Calculated properties

r2SCAN+rVV10 with HSE06 band edges predicts that a titanium interstitial (Ti_i) in Te1 Zn1 (remark: a lower state may be missing; a further charge may be stable) has a highest stable charge of 2 e and a lowest stable charge of 0.00 e.

hybrid DFT (HSE06) gives a platinum interstitial (Pt_i) in alpha-Si3N4 (P31c) (remark: a lower state may be missing; a further charge may be stable; this method missed its lab check) a highest stable charge of 2 e.

r2SCAN with HSE06 band edges gives copper-site titanium (TiCu) in Cu2 O1 (Pn-3m) (remark: a further charge may be stable; this method missed its lab check) a highest stable charge of 2 e and a lowest stable charge of 0.00 e.

hybrid DFT (HSE06) gives Pb on Ga's site in zinc-blende GaAs (F-43m) (remark: this method missed its lab check) a highest stable charge of 1 e and a lowest stable charge of 0.00 e.

dielectric-dependent range-separated hybrid r2SCAN gives Ga on Sn's site in free-standing monolayer SnS (puckered) a highest stable charge of 1 e and a lowest stable charge of -1 e.

r2SCAN with HSE06 band edges predicts that a carbon interstitial (C_i) in alpha-AlF3 (R-3c) (remark: a lower state may be missing; the guest may have taken a host atom's site; a further charge may be stable) has a highest stable charge of 4 e.

DD-RSH-CAM predicts that a zinc interstitial (Zn_i) in 4H-SiC (remark: a further charge may be stable; a lower state may be missing; this method missed its lab check) has a highest stable charge of 2 e and a lowest stable charge of 0.00 e.

r2SCAN with HSE06 band edges predicts that germanium-site bismuth (BiGe) in zinc blende Ge0.5Si0.5 (remark: this method missed its lab check) has a highest stable charge of 1 e and a lowest stable charge of 0.00 e.

hybrid DFT (HSE06) gives boron-site carbon (CB) in cubic BAs (remark: a further charge may be stable; this method missed its lab check) a highest stable charge of 1 e and a lowest stable charge of 0.00 e.

r2SCAN with HSE06 band edges predicts that aluminum-site arsenic (AsAl) in Al7 B1 N8 (Cm) (chemically ordered alloy, 4b site, 4 N neighbors, mean bond length 1.90 Å) (remark: a further charge may be stable) has a highest stable charge of 2 e and a lowest stable charge of -2 e.

hybrid DFT (HSE06) predicts that dysprosium-site phosphorus (PDy) in Dy2 O3 (Ia-3) (lattice site of multiplicity 8 and Wyckoff letter a, bonded to 6 O, bond lengths averaging 2.28 Å) (remark: a further charge may be stable) has a highest stable charge of 2 e and a lowest stable charge of 0.00 e.

DD-RSH-CAM gives titanium-site sodium (NaTi) in rutile (TiO2) (remark: a further charge may be stable) a highest stable charge of 1 e and a lowest stable charge of -3 e.

r2SCAN with HSE06 band edges gives interstitial O in CaF2 (Fm-3m) (remark: a lower state may be missing; the carriers may be the host's own; a charge may not be stable) a highest stable charge of 2 e.

DD-RSH-CAM gives germanium-site selenium (SeGe) in ordered Ge0.25Si0.75 (P-4m2) (alloy with ordered site occupancies) (remark: a further charge may be stable; this method missed its lab check) a highest stable charge of 2 e and a lowest stable charge of 0.00 e.

r2SCAN+rVV10 with HSE06 band edges gives C on S's site in 1T-HfS2 (P-3m1) (remark: a further charge may be stable) a highest stable charge of 2 e and a lowest stable charge of -2 e.

r2SCAN with HSE06 band edges gives indium-site magnesium (MgIn) in In1 N1 (remark: this method missed its lab check) a highest stable charge of 0.00 e and a lowest stable charge of -1 e.